Computed values

Crystal & Space group & Case & Method & Remark & Result \\
\hline
h-boron nitride & P6$_{3}$/mmc & Be–H defect pair (Be$_\text{B}$–H$_\text{i}$) & PBE0 & - & binding energy (positive if they attract) (Be_B(-1) + H_i(+1) → Be_B–H_i(0)) 1.86 eV; binding energy (positive if they attract) (Be_B(-1) + H_i(-1) → Be_B–H_i(-2)) -0.51 eV \\
Zr$_{2}$TeSe$_{3}$ & Cc & - & r2SCAN+rVV10 & - & volume 28.0 Å³ per atom \\
WMoFeB$_{2}$ & Imm2 & (112)-oriented surface, terminated by B over Mo and, on the other side, terminated by B over W & r2SCAN meta-GGA & - & mean surface energy 3.13 J/m²; mean tensile surface stress averaged over directions 3.6 N/m \\
shandite Co$_{3}$InSnS$_{2}$ & - & (01$\bar{1}$5)-oriented surface, terminated by a half-occupied layer of CoSn over S & r2SCAN meta-GGA & - & work function 4.57 eV \\
cubic Sc2O3 & Ia-3 & interstitial Ru & r2SCAN with HSE06 band edges & further charges may be stable & unpaired electrons (charge +4) 2; unpaired electrons (charge +3) 1; unpaired electrons (charge +2) 0.00; unpaired electrons (charge +1) 1; unpaired electrons (charge 0) 0.00 \\
tetragonal YOF & P4/nmm & self-trapped electron & r2SCAN meta-GGA & the carrier may be free & trapping energy 0.66 eV; level below conduction band 2.26 eV; distortion energy 1.60 eV \\
CaZn2Al2 & I4/mmm & (001) surface, ending in Ca over Zn and, on the other side, ending in Zn over 2 Al & r2SCAN meta-GGA & - & mean surface energy 1.24 J/m²; mean tensile surface stress averaged over directions 0.4 N/m \\
Sr$_{2}$Pd$_{4}$CuSb$_{3}$ & P$\bar{4}$m2 & neutral missing Pd atom, 2g (0, 0.5, 0.62), palladium-rich growth & r2SCAN meta-GGA & - & formation energy 1.06 eV \\
Cu$_{3}$NbTe$_{3}$Se & R3m & (11$\bar{2}$0)-oriented surface, terminated by a half-occupied layer of Cu$_{2}$Te$_{2}$ over CuNbTeSe & r2SCAN+rVV10 & - & outer atoms move out from slab middle (Cu) -0.30 Å; outer atoms move out from slab middle (Te) 0.03 Å \\
SnSb$_{2}$Te$_{4}$ & R$\bar{3}$m & (10$\bar{1}$4)-oriented surface, terminated by a half-occupied layer of Sn over Te, from the bulk band edges & r2SCAN+rVV10 & - & ionization potential 4.48 eV \\
HfZrO4 & Pc & Al on Hf's site next to Mg on Hf's site, an ordered alloy & HSE06 hybrid DFT & the host may rearrange around Al_Hf–Mg_Hf(+1); a lower state of Al_Hf–Mg_Hf(+1) may be missing; the host may rearrange around Mg_Hf(+1); a lower state of Mg_Hf(+1) may be missing & binding energy (positive if they attract) (Al_Hf(0) + Mg_Hf(+1) → Al_Hf–Mg_Hf(+1)) 1.47 eV \\
BaCa$_{2}$(CO$_{3}$)$_{2}$F$_{2}$ & Cmcm & K incorporated on the Ba sublattice & r2SCAN with HSE06 band edges & further charges may be stable & unpaired electrons (charge 0) 1; unpaired electrons (charge -1) 0.00 \\
BaNbSbO$_{6}$ & P$\bar{3}$1c & W incorporated on the Sb sublattice & r2SCAN with HSE06 band edges & further charges may be stable & unpaired electrons (charge +1) 0.00; unpaired electrons (charge 0) 1 \\
NdCuSi & P63/mmc & (0001) surface, ending in half a plane of Nd over CuSi & r2SCAN meta-GGA & - & outer atoms move out from slab middle (Nd) -0.37 Å \\
Fe(SeO$_{3}$)F & P2$_{1}$/c & (001)-oriented surface, terminated by O over Se, from the bulk band edges & HSE06 hybrid DFT & - & ionization potential 7.54 eV \\
SrPdWO$_{6}$ & P312 & (11$\bar{2}$2)-oriented surface, terminated by a half-occupied layer of O over O, a half-occupied layer of O and SrPdW, from the bulk band edges & HSE06 hybrid DFT & - & electron affinity 4.90 eV \\